Simulation summary

When an O vacancy near the interface of SiO2 on Si(001) under 1.5% biaxial tension (2.7 Å into the amorphous SiO2 from interface 1, at a site bonded to 2 Si) is calculated with hybrid DFT (HSE06) (remark: one site in one model; one charge is only metastable; not converged with the cell's size; this method missed its lab check), the Et − Ev (+2/+1), Si is -0.10 eV, the Ec − E(+2/+1), Si is 0.97 eV, the Et − Ev (+2/+1), a-SiO2 is 3.59 eV, the depth of the (+2/+1) defect level below the conduction band edge of amorphous SiO2 is 3.88 eV, the Et − Ev (+2/0), Si is -1.59 eV and the Ec − E(+2/0), Si is 2.47 eV.